When B1 AlN ((001) plane strained biaxially by +2.4%) is calculated with SCAN+rVV10, the strain energy is 13.69 meV atom⁻¹ and the average in-plane stress (σ$_{xx}$ + σ$_{yy}$)/2 (tensile > 0) is 11.00 GPa.
We ran PET-OMAD-S+D3(BJ) (machine-learned potential) on zinc-blende HgTe (+1% [111] uniaxial strain) and found that its strain energy is 0.488 meV atom⁻¹ and its axial stress under uniaxial loading (tensile positive) is 0.467 GPa.
We ran DFT-r2SCAN on cubic BaSi$_{2}$ ((111) plane strained biaxially by -1%) and found that its strain energy is 2.179 meV atom⁻¹ and its average in-plane stress (σ$_{xx}$ + σ$_{yy}$)/2 (tensile > 0) is -1.400 GPa.
When Sr$_{2}$CaPbTe$_{4}$ in P2/m (+1.5% [001] uniaxial strain) is calculated with DFT (LDA), the strain energy is 1.120 meV atom⁻¹ and the axial stress under uniaxial loading (tensile positive) is 0.724 GPa.
When MgTlBiCl6 in P312 (+2.4% biaxial strain in the (11-20) plane) is calculated with r2SCAN+rVV10+SOC, the strain energy is 1.956 meV atom⁻¹ and the average in-plane stress (σ$_{xx}$ + σ$_{yy}$)/2 (tensile > 0) is 0.450 GPa.
We ran PET-MAD-S 1.6 (machine-learned potential) on Nb$_{4}$Co$_{3}$Ir in I4/mmm (-4.5% [110] uniaxial strain, lateral dimensions fixed) and found that its strain energy is 21.91 meV atom⁻¹ and its axial stress under uniaxial loading (tensile positive) is -11.21 GPa.
We ran WC on ordered Cd$_{0.25}$Zn$_{0.75}$Se$_{0.75}$Te$_{0.25}$ in P3m1 (+1.5% [11$\bar{2}$0] uniaxial strain, lateral dimensions fixed) and found that its strain energy is 1.382 meV atom⁻¹ and its axial stress under uniaxial loading (tensile positive) is 1.206 GPa.
When chalcopyrite ZnSiN$_{2}$ ((110) plane strained biaxially by -1%) is calculated with PET-OMat-S (machine-learned potential), the strain energy is 2.714 meV atom⁻¹ and the average in-plane stress (σ$_{xx}$ + σ$_{yy}$)/2 (tensile > 0) is -4.131 GPa.
We ran EAM (force field) on TiNiCuAl in F$\bar{4}$3m ((001) plane strained biaxially by +0.5%) and found that its strain energy is -0.025 meV atom⁻¹ and its average in-plane stress (σ$_{xx}$ + σ$_{yy}$)/2 (tensile > 0) is -0.043 GPa.
When Na$_{2}$Pb$_{2}$S$_{3}$ in C2/m (+1.5% [001] uniaxial strain) is calculated with DFT-PBEsol, the strain energy is 0.549 meV atom⁻¹ and the axial stress under uniaxial loading (tensile positive) is 0.419 GPa.
We ran DFT-r2SCAN on InB3N4 in Cm (-0.5% biaxial strain in the (001) plane) and found that its strain energy is 0.839 meV atom⁻¹ and its average in-plane stress (σ$_{xx}$ + σ$_{yy}$)/2 (tensile > 0) is -2.757 GPa.
We ran DFT-PBEsol on ordered In$_{0.6}$Al$_{0.4}$As$_{0.2}$Sb$_{0.8}$ in R3m ((0001) plane strained biaxially by -0.5%) and found that its strain energy is 0.500 meV atom⁻¹ and its average in-plane stress (σ$_{xx}$ + σ$_{yy}$)/2 (tensile > 0) is -0.519 GPa.
When RbTlIn$_{2}$Cl$_{4}$ in P2/m ((010) plane strained biaxially by +3.6%) is calculated with PET-OMAD-S (machine-learned potential), the strain energy is 6.468 meV atom⁻¹ and the average in-plane stress (σ$_{xx}$ + σ$_{yy}$)/2 (tensile > 0) is 0.872 GPa.
When ordered Mg$_{0.4}$Cd$_{0.4}$Hg$_{0.2}$Se$_{0.2}$Te$_{0.8}$ in Cm ((010) plane strained biaxially by -1%) is calculated with DFT-r2SCAN, the strain energy is 1.343 meV atom⁻¹ and the average in-plane stress (σ$_{xx}$ + σ$_{yy}$)/2 (tensile > 0) is -0.648 GPa.
We ran HSEsol on Mn$_{2}$AlB$_{2}$ MAB phase ((001) plane strained biaxially by +3%) and found that its strain energy is 33.72 meV atom⁻¹ and its average in-plane stress (σ$_{xx}$ + σ$_{yy}$)/2 (tensile > 0) is 12.49 GPa.
We ran DFT-PBEsol on β-Bi$_{2}$Ti$_{4}$O$_{11}$ (-0.5% [010] uniaxial strain) and found that its strain energy is 0.227 meV atom⁻¹ and its axial stress under uniaxial loading (tensile positive) is -1.168 GPa.
When V$_{4}$Ni in C2/m (biaxially strained by +3% in the (001) plane, cell otherwise fixed) is calculated with MEAM (force field), the strain energy is 28.34 meV atom⁻¹ and the average in-plane stress (σ$_{xx}$ + σ$_{yy}$)/2 (tensile > 0) is 10.84 GPa.
We ran DFT-PBEsol on wurtzite GaP in P6$_{3}$mc ((11$\bar{2}$0) plane strained biaxially by +3%) and found that its strain energy is 19.26 meV atom⁻¹ and its average in-plane stress (σ$_{xx}$ + σ$_{yy}$)/2 (tensile > 0) is 5.194 GPa.
We ran rVV10 on ZrSn$_{2}$S$_{3}$Se$_{3}$ in P3m1 (+1.5% [11$\bar{2}$0] uniaxial strain, lateral dimensions fixed) and found that its strain energy is 1.837 meV atom⁻¹ and its axial stress under uniaxial loading (tensile positive) is 1.536 GPa.
We ran DFT-r2SCAN on cubic InP in F$\bar{4}$3m (+2.4% shear deformation between [110] and [001]) and found that its strain energy is 2.149 meV atom⁻¹ and its shear stress is 1.114 GPa.
When SrCdAsI in R$\bar{3}$m (biaxially strained by +2% in the (0001) plane, cell otherwise fixed) is calculated with PET-OMat-S+D3(BJ) (machine-learned potential), the strain energy is 5.580 meV atom⁻¹ and the average in-plane stress (σ$_{xx}$ + σ$_{yy}$)/2 (tensile > 0) is 1.332 GPa.
We ran GFN1-xTB (tight binding) on GeSiC2 in R3m (+2.4% shear strain between [1-100] and [0001]) and found that its strain energy is 1.894 meV atom⁻¹ and its shear stress is 2.054 GPa.
We ran DFT-r2SCAN on RbY$_{2}$InS$_{4}$ in P$\bar{6}$m2 ((11$\bar{2}$0) plane strained biaxially by +2%) and found that its strain energy is 6.032 meV atom⁻¹ and its average in-plane stress (σ$_{xx}$ + σ$_{yy}$)/2 (tensile > 0) is 1.781 GPa.
We ran DFT-PBEsol on gamma-Si$_{3}$N$_{4}$ in Fd$\bar{3}$m (+2.4% [001] uniaxial strain, lateral dimensions fixed) and found that its strain energy is 7.575 meV atom⁻¹ and its axial stress under uniaxial loading (tensile positive) is 12.08 GPa.